Simulation summary

| Compound | System | Theory | Remark | (+4/+3) charge transition level above the VBM of orthorhombic Hf0.5Zr0.5O2 [eV] |
|---|---|---|---|---|
| O vacancy with added N near the interface of orthorhombic Hf0.5Zr0.5O2(100) on amorphous SiO2 | at a depth of 0.7 Å in orthorhombic Hf0.5Zr0.5O2, measured from interface 1 | TASK | one site in one model; includes a wider rearrangement of the stack; its depth differs with its charge; the same calculation in HSE06 missed its lab check | 1.64 |